Computed values

Crystal  Symmetry  System  Method  Remark  Result
Cl substituting for O in an orthorhombic Hf0.5Zr0.5O2 stack between TiN(111) electrodes with 5.6 nm⁻² excess O  -  1.5 Å from the electrode's outer plane at interface 1, at a site bonded to 2 Hf + 3 Ti, 6.3×10¹³ per cm²  LAK  one site in one model; the oxide holds a little charge at the Fermi level; only its sign was checked against measurements  electron barrier shift (positive for an increase in effective work function) -0.05 eV
NH2/H-terminated AlN(10-10) (one NH2 on each surface Al, one H on each surface N)  -  band of the rock of CH3 bonded to Si (mixed with the antisymmetric Si-C stretch of CH3 bonded to Si; the 3rd highest in wavenumber of 3 such; 2 modes per cell) at the reacting site after the step N-H* + SiMe3(NMe2) → N-SiMe3* + HNMe2, 0.9 nm² cell  r²SCAN+rVV10  the product may have lower forms  relative contribution of the named vibration to the band 61 %
gaseous SiH3(OSiMe3)  -  name: (trimethylsiloxy)silane  binary-encounter-Bethe (BEB) theory on Hartree-Fock orbitals with an ωB97M-V threshold  not checked against measurements  total electron-impact ionization cross section at 12 eV 0.433 Å²; total electron-impact ionization cross section at 15 eV 1.70 Å²; total electron-impact ionization cross section at 20 eV 5.64 Å²; total electron-impact ionization cross section at 30 eV 11.4 Å²; total electron-impact ionization cross section at 50 eV 16.1 Å²; total electron-impact ionization cross section at 70 eV 17.0 Å²
amorphous indium gallium zinc oxide with an atomic ratio of In:Ga:Zn = 1:1:4  -  Zn atom (with a share of the trapped electrons; neighbours O at 1.91, 1.92, 1.97 and 2.17 Å; nearest metal Zn at 2.74 Å; 2.82 Å from the defect) at an O vacancy (charge 0; the missing O was bonded to 4 Zn; nearest metals Zn at 1.5 Å, Zn at 1.8 Å, Zn at 1.9 Å, Zn at 2.8 Å and Zn at 3.3 Å)  DFT (r2SCAN)  such values missed their lab check; a learned potential made the glass  zinc-67 quadrupolar coupling C_Q 30.9 MHz; EFG asymmetry parameter η 0.72
single ruthenium adatom on a bare TaC(100) surface  -  -  r²SCAN+rVV10  this method missed its lab check on metal adatoms  E_b of the adatom relative to the free atom (negative = bound) -4.565 eV
gas-phase reaction Al(N(CH3)2)2F → AlH(N(CH3)2)F + CH3NCH2  -  -  RPBE//PBE0-D3(BJ)  not checked against measurements  Δ_rH(298 K) 121.4 kJ/mol
(CH3)3CNH2(ads) → CH3C(CH2)(CH3)NH2(ads) + H(ads) on Ir(111) at a F precoverage of 11.6 nm⁻²  -  1.03 nm² cell  harmonic transition-state theory on r²SCAN+rVV10//rev-vdW-DF2  the same calculation in rev-vdW-DF2 missed its lab check on clean surfaces' barriers; may be too fast, as any rise to the separated fragments isn't counted  log₁₀ of the forward rate constant k_f (s⁻¹) at 200 °C 8.8; log₁₀ of the forward rate constant k_f (s⁻¹) at 300 °C 9.5; log₁₀ of the forward rate constant k_f (s⁻¹) at 400 °C 10.0
non-crystalline InGaZnO4  -  O atom (bonded to 1 In and 2 Ga; 2.58 Å from the defect) at interstitial H (charge +1; as a hydroxyl; nearest metals Ga at 2.4 Å, Ga at 2.7 Å, Zn at 2.7 Å, Ga at 2.8 Å and Ga at 3.2 Å)  LAK on r²SCAN geometries  such values missed their lab check; a learned potential made the glass; includes a lasting rearrangement of the glass  ¹⁷O quadrupolar coupling constant C_Q 4.45 MHz
(0001) surface of wurtzite CoO bearing 5.7 bridging OH groups per square nanometre, representing cobalt native oxide  -  reaction O-H* + MoOF4 → O-MoF4(OH)*, 1.40 nm² cell  r²SCAN+rVV10  other bonds change too  d_TS(H–O) of the bond formed in the reaction 1.17 angstrom; d_TS(Mo–O) of the bond formed in the reaction 1.78 angstrom; d_TS(O–H) of the bond cleaved in the reaction 1.26 angstrom; lower bound on the saddle-point imaginary frequency 845 cm⁻¹
fragmentation of an isolated SiCl2(PH3) molecule into SiCl2⁻ and PH3 upon electron attachment  -  -  r²SCAN-D4//ωB97X-D3(BJ)  not checked against measurements  thermodynamic threshold (T = 0 K) -0.93 eV
gaseous RuH2(PF3)4  -  name: dihydridotetrakis(trifluorophosphine)ruthenium  ωB97X-D3(BJ)  -  smallest P–Ru–P bond angle 96 degrees; largest phosphorus–ruthenium–phosphorus bond angle 153 degrees
the reaction Ir(CH2CHCH2)2* → Ir(CH2CHCH2)(CH2CHCH)* + H* on Al/Ir-terminated IrAl(110)  -  -  harmonic transition-state theory on RPBE//rev-vdW-DF2  a bond is so stretched that an adsorbate may be little more than its pieces  log₁₀ of the forward rate constant k_f (s⁻¹) at 200 °C 12.1; log₁₀ of the forward rate constant k_f (s⁻¹) at 300 °C 12.2; log₁₀ of the forward rate constant k_f (s⁻¹) at 400 °C 12.3
gas-phase reaction WF6 + Si(OH)(OSiH3)3 → W(OSi(OSiH3)3)F5 + HF  -  second reactant: a molecular model of a lone silanol; surface modeled: silica  r²SCAN-D4//ωB97X-D3(BJ)  not checked against measurements  Δ_rH(298 K) -7.0 kJ/mol
bare TiN(100)  -  reaction SiMe2(NMe2)2 → C6H17N2Si* + H* (by C-H scission, with the H going to the surface's N; SiMe2(NMe2)2 = bis(dimethylamino)dimethylsilane), 1.16 nm² cell, gas at 10 Pa  transition-state theory on optB88-vdW//r²SCAN+rVV10  r2SCAN+rVV10 missed its lab check on sticking probabilities; with estimated vibrations  log10 of the rate constant from the adsorbed state in s⁻¹ at 250 °C -1.6
electron-induced dipolar dissociation of gaseous FeF2 into F⁻ and FeF⁺  -  -  B2GP-PLYP-D3(BJ)//ωB97X-D3(BJ)  not checked against measurements  thermodynamic threshold (T = 0 K) 10.55 eV
SiH4 adsorbed on 4H-SiC(0001) with monolayer H termination of the top Si atoms  -  coverage 1.02 per nm², intact  r²SCAN+rVV10  -  Bader charge on the adsorbate (net, positive for electron loss) 0.00 e; E_vac(after adsorption) − E_vac(before adsorption) 0.01 eV
amorphous oxide of In and Ga in the atomic ratio 3:1  -  O atom (bonded to 3 In and 1 Ga at 1.91 to 2.20 Å), defect-free, quenched sample 3  DFT (r2SCAN)  such values missed their lab check; a learned potential made the glass; the sign means little, as η is near 1  ¹⁷O quadrupolar coupling constant C_Q 2.42 MHz; EFG asymmetry parameter η 0.92
complexation equilibrium [Co(C6H4O2)(H2O)4](aq) + C6H4O2²⁻(aq) ⇌ [Co(C6H4O2)2]²⁻(aq) + 4 H2O  -  ligand, in any protonation state: catecholate  ωB97M-V/C-PCM//B3LYP-D4 with no outer waters  the same calculation in ωB97M-V/SMD missed its lab check  log10 K_assoc at T = 25 °C 28.6
gaseous CF3CF2CF2OCH2  -  -  ωB97M-V//ωB97X-D3(BJ)  not checked against measurements  adiabatic electron affinity (AEA) 1.13 eV
zinc sulfide  F-43m  90° Shockley partial dislocation, Burgers vector 1/6⟨112⟩, line along ⟨110⟩, glide plane (111), lowest core structure found, dipole array with cores 18 Å apart  dielectric-dependent r²SCAN hybrid on r²SCAN geometries  the same calculation in HSE06 missed its lab check  highest occupied electronic state of the two cores, referenced to the bulk valence band edge (bulk E_g = 3.95 eV) 1.74 eV; energy of the lowest empty state with respect to the top of the bulk valence band, taken over both cores, at a bulk energy gap of 3.95 eV 3.26 eV
an O vacancy near the interface of SiO2 on the polar faces of 4H-SiC  -  5.2 Å into the amorphous SiO2 from interface 1, the Si face, (0001), of 4H-SiC against SiO2, total charge 0, reaction: Si-Si + HF → Si-F + H-Si  RPBE  one path at one site in one model; not checked against measurements  forward activation energy 1.58 eV; energy of the transition state relative to the final state 3.17 eV; energy change of the reaction (products minus reactants) -1.58 eV
gaseous NbOCl2  -  name: dichlorooxoniobium  ωB97X-D3(BJ)  -  Nb Hirshfeld charge 0.79 e; O Hirshfeld charge -0.37 e; Hirshfeld charge on each Cl atom -0.21 e; net Hirshfeld spin population at the Nb site 0.97; net Hirshfeld spin population at the O site -0.01; Hirshfeld spin population on each Cl atom 0.02
germanium-doped R3m InGaZnO4 with a dopant concentration of 3.1×10²¹ cm⁻³ (25% of the gallium sites)  -  crystal with Ga and Zn in separate layers, periodic array of neutral dopants, at the undoped r2SCAN lattice, no spin-orbit coupling  DFT (r2SCAN)  not checked against measurements  change in VBM energy due to doping, with the host atom cores as reference -0.128 eV; retained spectral weight at the valence band maximum (VBM) 98 %; fraction of the valence band edge state on germanium 0.2 %; doping-induced conduction band edge shift (aligned at the host cores) -0.306 eV; unfolded spectral weight of the conduction band minimum 97 %; Ge-projected weight of the conduction-band edge 7.8 %
Ru(0001) with 1.0×10¹⁴ O/cm² on its terrace  -  etch step *RuO2 + *O → RuO3(g) (the Ru is an adatom, and takes O from the terrace), 1.01 nm² cell  rev-vdW-DF2//r²SCAN+rVV10  not checked against measurements; its electronic state is in doubt  ΔE_rxn including desorption of the products 5.48 eV; reaction energy to the adsorbed products, before desorption 1.11 eV; energy change to the adsorbed product in its lowest-energy binding mode found 0.64 eV
beta-silicon nitride  -  (Vac_N + Si_N) complex, on the N site with 3 Si neighbours at a mean 1.74 Å and the N site with 3 Si neighbours at a mean 1.74 Å, net spin 0 μB at charge 0 and 1 μB at charge -1, in a metastable form at charge 0  HISS  one charge is never the lowest (negative U)  mass-weighted displacement ΔQ between charge states 0 and -1 2.13 amu^½ Å; peak atomic displacement for the 0/-1 charge-state pair 0.19 angstrom
CH3/NbSi2(10-12) adlayer system with Si termination  -  1.53 nm² cell  rev-vdW-DF2  the surface itself rearranges; at best metastable in rev-vdW-DF2; may be far too high, as forms that rebuild the surface were set aside  work function at a coverage of 11.1 per nm² 3.43 eV; average Bader charge per adsorbate at a coverage of 11.1 nm⁻² -0.67 e; work function at a coverage of 11.7 per nm² 3.32 eV; average Bader charge per adsorbate at a coverage of 11.7 nm⁻² -0.66 e
diamond cubic silicon  Fd-3m  (Si_i + Sn_Si) complex, net spin 0 μB at charge +2 and 1 μB at charge +1  DD-r²SCAN  one charge is never the lowest (negative U); such values missed their lab check  Franck–Condon energy E_FC in final charge state +2, from the ground-state geometry of initial charge state +1 0.33 eV; Huang–Rhys factor on the q = +2 potential energy surface, starting from the q = +1 structure 16; effective phonon energy at charge +2, +2/+1 configuration coordinate 20 meV; Franck–Condon energy E_FC in final charge state +1, from the ground-state geometry of initial charge state +2 0.16 eV; Huang–Rhys factor on the q = +1 potential energy surface, starting from the q = +2 structure 8.5; effective phonon energy at charge +1, +2/+1 configuration coordinate 19 meV
zirconium trialuminide  I4/mmm  off-center substitutional F at the Al site, the 4c Al site, D023 structure  DFT (r2SCAN)  not checked against measurements  formation energy relative to the most stable F site in the extreme Al-rich limit, where a native defect has zero formation energy 2.51 eV; formation energy relative to the most stable F site in the extreme Zr-rich limit, where a native defect has zero formation energy 0.27 eV; ΔE_f relative to the most stable F site (midpoint chemical potentials) 0.74 eV
a single Ni adatom on Ni(111)  -  -  RPBE  -  adatom–Ni bond length (shortest) at the lowest-barrier diffusion transition state 2.27 angstrom; h_TS of the easiest hop (zero at the clean surface's outermost atom) 1.79 angstrom; Bader partial charge at the lowest-barrier hop's transition state 0.07 e; adatom spin moment magnitude (Hirshfeld) at the lowest-barrier hopping saddle point 0.89 μB
amorphous In-Zn oxide (In:Zn = 2:1)  -  nearest metal to an H on metal at interstitial H (charge -1)  DFT (r2SCAN)  such values missed their lab check; a learned potential made the glass; most sites probably have a lower form  mean abs(C_Q) of ⁶⁷Zn for 4 sites with Zn as that atom 19.7 MHz; min abs(C_Q) of ⁶⁷Zn over 4 sites where the atom is Zn 16.5 MHz; 4-site maximum of the magnitude of C_Q = eQV_zz/h for Zn-67 where the atom in question is Zn 22.6 MHz; 1σ variation over 4 Zn sites in the unsigned ⁶⁷Zn NMR quadrupolar coupling C_Q 2.5 MHz
O vacancy in amorphous In–Ga–Zn–O with a cation ratio In:Ga:Zn of 3:1:2  -  168-atom sample no. 6  hybrid DFT (HSE06)  a learned potential made the glass; not checked against measurements; corrected for the glass's own relaxation; a lower path may be missing  E_m (long-range, from the deepest site), q = +2 1.43 eV
breakdown of Al(CH3)2Br already adsorbed on molybdenum (111) into Al(CH3)Br* and CH3*  -  -  optB88-vdW//rev-vdW-DF2  the same calculation in rev-vdW-DF2 missed its lab check  E_a from the adsorbed reactant 0.53 eV; apparent activation energy relative to the gas-phase reactant -2.70 eV